Computed values

| formula | space group | method | result |
|---|---|---|---|
| Cd2Ti4N3 | P-3m1 | r2SCAN | G 80 GPa |
| Co$_{2}$Mn$_{3}$F$_{10}$ | #5 | r2SCAN+U | calculated direct band gap 3.43 eV |